At the r2SCAN level, Ag<sub>2</sub>MnSnS<sub>4</sub> (space group I-4) (at 300 K) shows a frequency below which heat is carried in 100 nm grains (50%) of 29 cm-1 and a frequency below which heat is carried in 100 nm grains (90%) of 99 cm-1. At the r2SCAN+rVV10 level, 2H-WS<sub>2</sub> (space group P6<sub>3</sub>/mmc) (at 600 K) shows a frequency below which heat is carried in 100 nm grains (50%) of 110 cm-1 and a frequency below which heat is carried in 100 nm grains (90%) of 153 cm-1. According to r2SCAN, Ca<sub>2</sub>Mg<sub>2</sub>CuP<sub>3</sub> (space group P6<sub>3</sub>/mmc) (at 300 K) has a frequency below which heat is carried in 100 nm grains (50%) of 103 cm-1 and a frequency below which heat is carried in 100 nm grains (90%) of 211 cm-1. At the r2SCAN level, Y3Mg2VS8 (space group R-3m) (at 300 K) shows a frequency below which heat is carried in 100 nm grains (50%) of 58 cm-1 and a frequency below which heat is carried in 100 nm grains (90%) of 150 cm-1.